Calculated properties

[PBE0] rhombohedral LaAlO3 (R-3c), Ca on La's site next to Sr on La's site: metastable (−/2−) charge transition level above the VBM = 0.83 eV